Sr<sub>3</sub>O<sub>2</sub>F (space group Cmcm); r²SCAN; states at the Fermi level per eV per atom of its element (Sr 4d): 0.15; states at the Fermi level per eV per atom of its element (O 2p): 0.022; states at the Fermi level per eV per atom of its element (F 2p): 0.011
Rh<sub>3</sub>IrZn (space group C2/m); r²SCAN; states at the Fermi level: 0.98 per eV per atom